We ran HSE06 on BaMgAl$_3$ in I$\bar{4}$m2, no. 119 (remark: without LO-TO splitting) and found that its top optical phonon is 316 cm⁻¹.
We ran PBEsol on TaZnBi in I4/mmm, no. 139 (remark: without LO-TO splitting) and found that its top optical phonon is 182 cm⁻¹.
When Cu2CdGeSSe3 in Cm (P = 2 GPa) is calculated with r2SCAN (remark: without LO-TO splitting), the top optical phonon is 353 cm⁻¹.
We ran PBEsol on HfTiNbC$_3$ in I4mm, no. 107 (remark: without LO-TO splitting) and found that its top optical phonon is 697 cm⁻¹.
When Hf$_2$ZnN in P6$_3$/mmc, no. 194 (at 4.5 GPa) is calculated with HSE06 (remark: without LO-TO splitting), the top optical phonon is 576 cm⁻¹.
We ran r2SCAN on K$_2$BaTa$_2$O$_7$ in I4/mmm, no. 139 (remark: without LO-TO splitting) and found that its top optical phonon is 819 cm⁻¹.
We ran MACE-MPA-0 (machine-learned potential) on Nb$_2$Ni$_3$ in Immm, no. 71 (fixed Nb$_2$Pt$_3$ cell) (remark: without LO-TO splitting) and found that its top optical phonon is 144 cm⁻¹.
When LaCu2GeSi in I4mm is calculated with SevenNet-l3i5 (machine-learned potential) (remark: without LO-TO splitting), the top optical phonon is 295 cm⁻¹.
When InSbS$_4$ in P2/m, no. 10 (-1.5% strain along [010], no Poisson relaxation) is calculated with r²SCAN+D3(BJ) (remark: without LO-TO splitting), the top optical phonon is 350 cm⁻¹.
When SrPtTe in I4$_1$md, no. 109 is calculated with PBEsol (remark: without LO-TO splitting), the top optical phonon is 181 cm⁻¹.
We ran PBEsol on ordered LaAlTe$_{0.5}$Se$_{1.5}$ in Pm, no. 6 (fixed La$_2$Ga$_2$TeSe$_3$ cell) (remark: without LO-TO splitting) and found that its top optical phonon is 311 cm⁻¹.
We ran PBEsol on MgYAuGa in F-43m (remark: without LO-TO splitting) and found that its top optical phonon is 215 cm⁻¹.
We ran HSE06 on LiScSn$_2$O$_6$ in R3, no. 146 (uniaxial strain ε = -1.2% along [0001]) (remark: without LO-TO splitting) and found that its top optical phonon is 722 cm⁻¹.
We ran PBEsol on NaLa2TaO6 in P21/c (+1% uniaxial strain along [100]) (remark: without LO-TO splitting) and found that its top optical phonon is 724 cm⁻¹.
We ran r2SCAN on cubic tungsten carbide (remark: without LO-TO splitting) and found that its top optical phonon is 382 cm⁻¹.
When Hf3Se4Te2 in C2/m (-1.5% biaxial strain in the (100) plane) is calculated with r²SCAN+D3(BJ) (remark: without LO-TO splitting), the top optical phonon is 216 cm⁻¹.
We ran r2SCAN on L12 TiCo3 in Pm-3m (+0.75% biaxial strain in the (001) plane) (remark: doubtful; without LO-TO splitting) and found that its top optical phonon is 302 cm⁻¹.
When ZnCrF$_6$ in R$\bar{3}$, no. 148 (uniaxial strain ε = +1.2% along [0001]) is calculated with PBEsol (remark: without LO-TO splitting), the top optical phonon is 624 cm⁻¹.
When Na$_2$MoO$_2$S$_2$ in C2/c, no. 15 is calculated with SevenNet-l3i5 (machine-learned potential) (remark: without LO-TO splitting), the top optical phonon is 898 cm⁻¹.
We ran PBEsol on ordered Hg$_{0.2}$Zn$_{0.8}$Te in I$\bar{4}$m2, no. 119 (at 6 GPa) (remark: without LO-TO splitting) and found that its top optical phonon is 219 cm⁻¹.
When LaMgNi2Ga2 in P-3m1 (at 6 GPa) is calculated with PBEsol (remark: without LO-TO splitting), the top optical phonon is 328 cm⁻¹.
When ordered Cs$_{0.5}$Rb$_{0.5}$AgS in P4mm, no. 99 is calculated with PET-MAD-S 1.6 (machine-learned potential) (remark: without LO-TO splitting), the top optical phonon is 209 cm⁻¹.
When CdCuOS in P4/nmm (+1.5% biaxial strain in the (100) plane, other dimensions held) is calculated with HSE06 (remark: without LO-TO splitting), the top optical phonon is 615 cm⁻¹.
When ferroelectric lithium tantalate in R3c, no. 161 (+3% strain along [0001], no Poisson relaxation) is calculated with PBEsol (remark: without LO-TO splitting), the top optical phonon is 886 cm⁻¹.
We ran LDA on SrMgCu$_2$Hg$_2$ in P$\bar{3}$m1, no. 164 (remark: without LO-TO splitting) and found that its top optical phonon is 240 cm⁻¹.
We ran HSE06 on Cs$_2$HgSnSe$_4$ in I$\bar{4}$, no. 82 (remark: without LO-TO splitting) and found that its top optical phonon is 232 cm⁻¹.
We ran HSE06 on Sr$_2$MnSnO$_6$ in I4/m, no. 87 (biaxially strained by +1.2% in the (001) plane) (remark: without LO-TO splitting) and found that its top optical phonon is 791 cm⁻¹.
We ran PET-OMat-S (machine-learned potential) on ordered GaAs$_{0.5}$Sb$_{0.5}$ in Cm, no. 8 (uniaxial strain ε = +3% along [100]) (remark: without LO-TO splitting) and found that its top optical phonon is 232 cm⁻¹.
When Y$_2$AuGe in Amm2, no. 38 (fixed Y$_2$PdGe cell) is calculated with HSE06 (remark: without LO-TO splitting), the top optical phonon is 203 cm⁻¹.
When Rb$_2$SrO$_2$ in P$\bar{3}$m1, no. 164 is calculated with PBEsol (remark: without LO-TO splitting), the top optical phonon is 365 cm⁻¹.
When Rh$_5$Cu in P4/mmm, no. 123 (at 4 GPa) is calculated with r2SCAN (remark: without LO-TO splitting), the top optical phonon is 261 cm⁻¹.
When W$_2$TiCr$_3$ in Amm2, no. 38 is calculated with r2SCAN (remark: without LO-TO splitting), the top optical phonon is 340 cm⁻¹.